1. glassy GeSe, reaction Ge-Se + H2 → Ge-H + H-Se of one molecule with one Ge-Se bond, at one 2.4 Å bond picked for a low product, with the attacked Ge bonded to 4 Se, and the leaving Se to 2 Ge at an angle of 94° to the bond, with the molecule beside it, before it reacts: r2SCAN+rVV10 (remark: a learned potential made the glass) distance from the attacked Ge to the leaving Se 2.39 Å, distance from the attacked Ge to the molecule's attacking H 3.67 Å, distance from the molecule's attacking H to the transferred H 0.75 Å, distance from the leaving Se to the transferred H 3.43 Å